Computed values

BaCa3Ti4O12 (space group I4mm, #107)
functional: r2SCANh
net spin moment: 0.00 μB per atom

CrMoO4 (space group Cmmm)
functional: r2SCAN meta-GGA
net spin moment: 0.00 μB per atom